{"formula": "Mg3Mn3As4O16", "sg": "P2_1/c", "xc": "r2SCAN+U shifted to the HSE06 gap", "real part of the refractive index at 589 nm with the electric field 9° off the a axis": 1.74, "n_b(589 nm)": 1.77, "refractive index at 589 nm for light polarized nearly perpendicular to the ab plane": 1.78}
{"formula": "NiLiRb2Cl6", "sg": "P-3m1", "xc": "r2SCAN+U+rVV10", "electronic DOS at the Fermi energy [per eV per atom]": 0.24}
{"formula": "Y2NiRhO6", "sg": "P21/c", "xc": "r2SCAN+U", "E_form [eV per atom]": -2.55}
{"formula": "Ni6OF11", "sg": "Amm2", "xc": "r2SCAN+U", "electron effective mass m_n* (density of states) [m0]": 4.9, "effective density of states for electrons at T = 300 K [per cm³]": 2.8e+20, "spacing of the two lowest conduction bands in the spin channel of the CBM [eV]": 2.78, "hole effective mass m_p* [m0]": 3.2, "hole density-of-states effective mass [m0]": 5.9, "effective density of states in the valence band at 300 K [per cm³]": 3.6e+20}